crystal, symmetry, system, theory, remark, result
Ga1 In1 O4 Zn1, P2/m, "Hf on the In site neighboring a Ga-site vacancy, cation-ordered structure, lowest-energy configuration for each charge state", DFT-r2SCAN, not checked against measurements, "relaxation volume in charge state -2 with the Fermi level at the valence band maximum 0.0 Å^3; V_rel (q = -2, EF = CBM) -6.3 Å^3; dE_f/dε_∥ ((001) biaxial strain, tension positive, charge state -2, EF = E_VBM) -211 meV/%; strain sensitivity of the charged-state formation energy at the VBM, q = -2, uniaxial tensile stress along [100], signed per unit tensile strain -26 meV/%"
amorphous Al2O3 with 7.2 OH per nm², -, "reaction [C2H5O]* + MoOCl4 → Cl* + [C2H5O]MoOCl3 at a full inhibitor layer of ethanol (bound by EtOH + OH* → C2H5O* + H2O; 5.4 per nm²), 1.11 nm² cell, gas at 10 Pa", transition-state theory on optB88-vdW//r2SCAN+rVV10, "not checked against measurements; from a constrained structure, not a true saddle; one patch of a glass that a learned potential made; the slab has a lower form; with estimated vibrations", "log₁₀ of the net reaction rate per surface site (s⁻¹) at 250 °C, side reactions ignored 2.4; log₁₀ of the net reaction rate per surface site (s⁻¹) at 400 °C, side reactions ignored 1.9; log₁₀ of the net reaction rate per surface site (s⁻¹) at 550 °C, side reactions ignored 1.6"
monoclinic HfO2(001) hydroxylated to 7.6 bridged OH groups/nm², -, "O atom (in C5H7O2; bonded to C, and to Hf of the surface) of reacted acetylacetone (enol) (split into C5H7O2 (on Hf) and H (on O)), coverage = 0.95/nm2", r2SCAN on r2SCAN+rVV10 geometries, other products may be lower, "net Bader charge of the oxygen atom in the ground state -1.26 e; net Bader charge of the core-ionized oxygen atom, core-hole charge included -0.74 e; Bader electrons gained by the adsorbate upon core-hole creation (overestimates the charge transfer) 0.17"
carbon–lanthanum neutral-atom pair in isolation, -, "lowest-energy electronic solution found, vs. two non-interacting atoms", scalar-relativistic MP2, "not checked against measurements; less sure, as one determinant describes the pair poorly", pair potential V(r) at r = 0.3 Å 2556.7 eV; pair potential V(r) at r = 1.1 Å 33.67 eV
O2 Ru1, P4_2/mnm, "hydrogen trapped by the ruthenium vacancy, H in 1-fold O coordination", DFT-r2SCAN, "run without spin, though r2SCAN would give the crystal moments", shortest hydrogen-oxygen distance 0.97 Å; shortest distance from H to the ideal lattice position of a remaining O atom 0.95 Å; shortest H–V_Ru distance 1.0 Å
C2H4* dissociation to CH2CH* and H* on the Al/Sc-terminated Al3Sc(111) surface at a preadsorbed N coverage of 13.8 nm⁻², -, 1.16 nm² surface supercell, optB88-vdW//rev-vdW-DF2, "not checked against measurements; the surface itself rearranges; the layer rearranges into a lower form than its reference; the layer rearranges into a higher form than its reference, and a lower one may exist; the layer has a lower arrangement that the search missed; the layer is metastable", ΔrE for separately adsorbed species -0.34 eV
Al-terminated θ-CuAl2(110) / L12 Al3Sc(111) junction, -, "bottom-to-top order, commensurate at 4:3 surface unit cells, ≤2.1% strain, close-packed directions aligned", DFT-PBEsol, the same calculation in r2SCAN missed its lab check; an idealized interface, W_adh for CuAl2 (bottom)/Al3Sc (top) 2.08 J/m2
ligand-exchange pathway from SiCl4 + Si2H6 to SiHCl3 + SiH3SiH2Cl in the gas phase, -, -, PBE0-D3(BJ)//ωB97X-D3(BJ), not checked against measurements, heat of reaction ΔH at 298 K 1.7 kJ/mol
carbon–selenium neutral-atom pair in isolation, -, "energy: CM frame, scattering: classical, potential: repulsive part, state: lowest found", scalar-relativistic LDA, not checked against measurements, MTCS at 100 eV 2.32 Å²; MTCS at 300 eV 1.30 Å²; MTCS at 1000 eV 0.591 Å²; MTCS at 3000 eV 0.249 Å²
"loss of one Br atom from adsorbed TiBr3 to the surface, forming TiBr2* and Br*, on Al-terminated Al3Ti(110)", -, -, harmonic transition-state theory on rev-vdW-DF2, this method missed its lab check on barriers; no saddle was found on the path, "common logarithm of the rate constant of the back reaction in s⁻¹ per site, at 300 °C and unit coverages 12.5"
isolated slab with 8 metal-atom layers built from bulk P42/nmc Hf0.5Zr0.5O2 in the (100) orientation, -, "1 H2O adsorbed on each side of the slab per 37 Å² cell, Hf and Zr on alternating planes, indexed to a 3.6 × 3.6 × 5.2 Å bulk cell", one-shot HSE06 on r2SCAN+rVV10 orbitals and geometries, not checked against measurements, parent bulk phase energy with the monoclinic (P21/c) bulk set to zero 125.5 meV per cation
"MFM capacitor at V = 0 (film: Pca21 ZrO2 (001), both electrodes: Ta (110))", -, "film thickness 8 cation planes, BCC Ta electrodes strained to the film, sharp interfaces, single domain, cubic fluorite reference for P", LDA on r2SCAN+rVV10 geometries, the same calculation in HSE06 missed its lab check, electron barrier height for polarization directed away from the interface 0.84 eV; EC − EF at the interface that the polarisation points towards 1.00 eV; p-type Schottky barrier with polarisation pointing away from the interface 2.99 eV; Φp (P pointing toward the interface) 2.84 eV